Compound	System	Functional	Remark	Ionization potential [eV]
Bi2Al2As3I3	atomically thin sheet, constrained to the Bi2Al2As3Br3 lattice	r2SCAN meta-GGA	doubtful	5.18
NiF2	atomically thin sheet	DFT-LDA	-	7.24
WSe2	sheet	r2SCAN meta-GGA	-	5.33
SnPt3S2Se6	atomically thin sheet, uniaxial ε = -0.8% along the shortest lattice translation	RPBE	-	5.29
InGaSe3	atomically thin sheet, uniaxial strain εyy = +1%, y in-plane and ⊥ shortest lattice vector	DFT-LDA	doubtful	6.36
SnPtTe4	sheet, +2.4% biaxial strain in its plane	DFT (PBEsol)	-	4.90
HfSe2	atomically thin sheet	DFT (PBE)	-	5.58
Sb2SeTe2	atomically thin sheet, uniaxial ε = +0.5% along the shortest lattice translation	DFT (PBEsol)	doubtful	5.48
WSeTe	sheet	DFT (PBE)	doubtful	4.55
GaS	sheet	HSE06@PBE	-	6.73
GeBi2Se2Te2	atomically thin sheet	DFT (PBE)	doubtful	6.09
SbP	atomically thin sheet, +3% equibiaxial in-plane strain	r2SCAN+D3(BJ)	doubtful	4.68
MoW3S2Se6	atomically thin sheet, +1.5% equibiaxial in-plane strain	HSE06@PBE	doubtful	5.33
GeSb2Te4	atomically thin sheet	DFT-LDA	doubtful	4.83
GaSbTe3	atomically thin sheet	PBE+rVV10L	-	4.84
Tl2O	sheet, -3% biaxial strain in its plane	DFT (PBE)	-	4.77
GeSb2Se4	sheet	PBE0@PBE	doubtful	6.14
Mn2AsPS6	atomically thin sheet, +1.5% equibiaxial in-plane strain	DFT (PBEsol)	doubtful	4.93
PtO2	atomically thin sheet	PW91	-	7.02
GaSbSeTe2	atomically thin sheet	r2SCAN meta-GGA	doubtful	5.29
WMoS4	sheet	rSCAN	-	6.09
HfSnS4	atomically thin sheet, uniaxial ε = +3% along the shortest lattice translation	DFT-LDA	-	6.72
Ba2SnGeTe4	sheet	DFT (PBE)	doubtful	3.53
ZrSSe	atomically thin sheet, constrained to the SnSSe lattice	RPBE	doubtful	5.99
In3GaS4	atomically thin sheet, -1% equibiaxial in-plane strain	r2SCAN meta-GGA	doubtful	6.76
GaSbS3	atomically thin sheet	DFT (PBEsol)	-	5.93
Ge2S3Se	sheet	DFT (PBEsol)	doubtful	5.64
In2TeSe	sheet	HSE06@PBE	doubtful	5.83
SnMgO2	atomically thin sheet	DFT (PBE)	-	5.01
Sb2Se2Te	atomically thin sheet, +3% equibiaxial in-plane strain	DFT (PBEsol)	doubtful	5.65
InSe	atomically thin sheet	HSE06 hybrid DFT	-	6.45
Bi5SbSe9	sheet	HSE06@PBE	-	5.98